Simulation summary

glassy InGaZnO$_{4}$, O atom (bonded to 1 In, 2 Ga and 1 Zn; 2.73 Å from the defect) at an O vacancy holding two H (charge 0; as two H on metals; the missing O was bonded to 2 In, 1 Ga and 1 Zn; nearest metals In at 2.1 Å, Zn at 2.2 Å, Ga at 2.3 Å, In at 2.6 Å and Zn at 3.0 Å) | DFT (r2SCAN) (remark: not checked against measurements; a learned potential made the glass; with the core hole its sign may differ) | initial-state O 1s binding-energy shift (relative to its element's mean in the defect-free film) 0.08 eV | initial-state O 1s binding-energy shift (relative to the same atom without the defect) 0.18 eV